Task: estimate the r2SCAN-D4//ωB97X-D3(BJ) result for the S(O)H⁺ + O + 2e⁻ channel in electron ionization of gaseous HSO2 (remark: not checked against measurements).
Answer: thermochemical threshold E_th(0 K) 14.27 eV

Q: What does PBE0-D3(BJ)//ωB97X-D3(BJ) give for gaseous PtOF (name: fluorooxoplatinum) (remark: not checked against measurements; a ground state's spin is unsure)?
A: The vertical ionization energy is 11.09 eV, the adiabatic IP is 10.92 eV, the vertical electron affinity is 3.47 eV and the electron affinity (adiabatic) is 3.48 eV.

Task: estimate the HSE06 hybrid DFT result for N on O's site next to interstitial H in Si2N2O in Cmc21 (charge -1, spin 1/2, about Cs symmetry, nucleus: N with 3 Si at 1.70 to 1.77 Å, 1.77 Å from the atom with the most spin, mean of 2 alike) (remark: this charge is never the stable one).
Answer: spin-up minus spin-down p occupation in the atom's PAW sphere 0.013 electrons

Q: What does r2SCAN+rVV10 give for the reaction RuCpEt(CO)2 → Ru(C5H5)(CO)2* + Et* (RuCpEt(CO)2 = dicarbonyl(cyclopentadienyl)(ethyl)ruthenium) on bare W(110) (1.13 nm² cell) (remark: not checked against measurements)?
A: The ΔE, separated reactants → adsorbed products, annealed surface is -5.75 eV.

Q: What does r2SCAN meta-GGA give for the O(i)–O(i) complex in germanium (at the measured lattice, charge 0, Cs symmetry, atom: the other of the defect's two O, with 2 Ge as neighbours)?
A: The Einstein frequency along the stiffest axis (all other atoms fixed) is 747 1/cm, the single-atom vibrational frequency along the axis of intermediate stiffness with all other atoms frozen is 465 1/cm and the lowest principal Einstein frequency of the atom with the rest of the lattice held fixed is 155 1/cm.

Task: estimate the ωB97M-V//ωB97X-D3(BJ) result for gaseous WCl5(OEt) (name: pentachloro(ethoxo)tungsten) (remark: the ion is at best metastable).
Answer: cation energy change on optimisation from the neutral molecule's geometry -1.05 eV

Task: estimate the ωB97M-V//ωB97X-D3(BJ) result for the gas-phase dissociative ionization e⁻ + Bi(NMe2)2 → Bi(NMe2) + NMe2⁺ + 2 e⁻ (remark: not checked against measurements; a ground state's spin is unsure; the ion is taken intact, though it has a lower isomer).
Answer: thermochemical threshold E_th(0 K) 10.26 eV

Q: What does r2SCAN meta-GGA give for Sr-Mo co-doped m-ZrO2 (P21/c), 3.12 cat% Sr and 3.12 cat% Mo (stress-free, one quasi-random Zr30SrMoO64 cell) (remark: not checked against measurements)?
A: The short lattice constant of the pseudocubic cell is 5.164 Å, the middle pseudocubic lattice parameter is 5.239 Å and the longest pseudocubic lattice parameter is 5.331 Å.

Q: What does r2SCAN with semicore states give for an O atom (bonded to 2 In and 2 Ga at 1.90 to 2.45 Å) in amorphous ternary oxide containing indium and gallium in a mole ratio of 1 to 1 (defect-free, quenched sample 2) (remark: such values missed their lab check; a learned potential made the glass)?
A: The ¹⁷O quadrupolar coupling constant C_Q is -3.11 MHz.

Task: estimate the RPBE on rescaled r2SCAN geometries result for one additional H atom incorporated in an amorphous Pd78Cu6Si16 matrix (in one cell, at the highest saddle of the easiest endless path, with nearby atoms Pd 1.70, Pd 1.74, Pd 1.75 Å away, without zero-point energy) (remark: the same calculation in r2SCAN missed its lab check on diffusion barriers; a lowest site has an imaginary mode, so a lower one may exist; for H in metallic glasses such barriers are mostly above the measured ones; a learned potential made the glass).
Answer: energy barrier to diffusion E_diff 0.21 eV

Q: What does r2SCAN+rVV10 on rescaled rev-vdW-DF2 geometries give for Ti substituting for one Al atom at a depth of 1.1 Å in Al-terminated Al3Ti(110) (remark: the same calculation in rev-vdW-DF2 missed its lab check on pure metals)?
A: The E_sub (Ti replacing Al, solid Ti and Al as references) is 0.34 eV and the solute segregation energy (zero at the corresponding site 4.0 Å deep, negative where this site is more stable) is 0.02 eV.

Task: estimate the r2SCAN + T-matrix and Boltzmann transport result for Ga(Mg) in magnesium oxide (charge +1, no free-carrier scattering, 1e20 defects/cm³) (remark: this method missed its lab check on dopants that give free carriers; the defect's scattering is probably a little low).
Answer: mean phonon scattering rate at 2 THz due solely to defect-induced IFC changes 0.018 ns⁻¹, mean phonon scattering rate at 3 THz due solely to defect-induced IFC changes 0.094 ns⁻¹, mean phonon scattering rate at 4 THz due solely to defect-induced IFC changes 0.24 ns⁻¹, mean phonon scattering rate at 6 THz due solely to defect-induced IFC changes 2.3 ns⁻¹, mean phonon scattering rate at 8 THz due solely to defect-induced IFC changes 26 ns⁻¹ and mean phonon scattering rate at 12 THz due solely to defect-induced IFC changes 70 ns⁻¹